First-principles data

Crystal, Case, Theory, Remark, Result
a free-standing (010) film of 6 cation layers cut from brookite (Pbca) TiO2, "indexed on a 9.2 × 5.4 × 5.1 Å cell, with 2 HF taken up on each face per 47 Å² cell", one-shot HSE06 on r²SCAN+rVV10 orbitals and geometries, not checked against measurements; sensitive to the arrangement of H; one-shot gaps come out too wide in this compound; the k-mesh can miss a band edge, electron affinity from the bulk band edge for the surface with the higher vacuum level 4.72 eV; electron affinity from the bulk CBM at the surface with the lower vacuum level 4.34 eV
"freestanding HfO2 membrane with (101) faces and 8 cation layers, derived from the monoclinic P21/c polymorph", with 3 H2O taken up on each face per 41 Å² cell, one-shot HSE06 on r²SCAN+rVV10 orbitals and geometries, not checked against measurements; sensitive to the arrangement of H; the k-mesh can miss a band edge, E_vac − E_CBM(bulk) averaged over both faces 1.06 eV
vacuum-separated Hf0.5Zr0.5O2 (101) slab containing 8 cation planes and constructed from the non-centrosymmetric orthorhombic structure (space group Pca2_1), "polar axis c, Hf and Zr in alternate planes, with 1 × (O replaced by N on the positive face and H⁺ added on the negative face) per 37 Å² cell", one-shot HSE06 on r²SCAN+rVV10 orbitals and geometries, not checked against measurements; sensitive to the arrangement of H; the k-mesh can miss a band edge, "electron affinity E_vac − EC (bulk EC, surface with positive bound polarization charge) 1.81 eV"